formula, space group, system, method, remark, result
As2Ba2Mg, Cmc2_1, negative charge carriers (e⁻), HSE06+SOC, -, "highest power factor over relaxation time (with a coefficient of at least 100 microvolt per K, 300 K) 4.0 ×10¹⁰ W/(m K² s); highest power factor over relaxation time (with a coefficient of at least 100 microvolt per K, 600 K) 12 ×10¹⁰ W/(m K² s); highest power factor over relaxation time (with a coefficient of at least 100 microvolt per K, 900 K) 24 ×10¹⁰ W/(m K² s)"
CoAsO4, I41md, -, r2SCAN+U, -, rms displacement along one axis at 0 K (Co) 0.031 Å; rms displacement along one axis at 0 K (As) 0.030 Å; rms displacement along one axis at 0 K (O) 0.049 Å
AgGaSTe, Cc, -, r2SCAN and r2SCAN+rVV10, -, static dielectric constant 11
O4SnZr, Cmmm, -, r2SCAN meta-GGA, -, strongest Raman line 602 cm-1; strongest Raman line percent of area 41; strongest Raman line efficiency 120 ×10⁻⁹ per cm per sr; total Raman efficiency 300 ×10⁻⁹ per cm per sr; mean electronic permittivity 4.32
In2MgSe2Te2, C2, valence-band holes, HSE06+SOC, -, "highest power factor over relaxation time (with a coefficient of at least 100 microvolt per K, 300 K) 5.9 ×10¹⁰ W/(m K² s)"
HfTiN2, I41/amd, -, r2SCAN meta-GGA, -, percent change of axes for 1 percent of volume (a) 0.33; percent change of axes for 1 percent of volume (c) 0.34
BiF8Ta, P2_1/m, valence-band holes, HSE06+SOC, "The holes are so heavy that they may hop rather than move in bands, which the calculation assumes", Seebeck coefficient at 900 K (doping 1e+18 per cm³) 821 μV/K; Seebeck coefficient at 900 K (doping 1e+19 per cm³) 623 μV/K; Seebeck coefficient at 900 K (doping 1e+20 per cm³) 424 μV/K; Seebeck coefficient at 900 K (doping 1e+21 per cm³) 225 μV/K
B2BiCaO6, R-3, 300 K, r2SCAN meta-GGA, -, lattice thermal conductivity within one 100 nm grain (a) 3.1 W/(m K); lattice thermal conductivity within one 100 nm grain (b) 3.1 W/(m K); lattice thermal conductivity within one 100 nm grain (c) 2.2 W/(m K)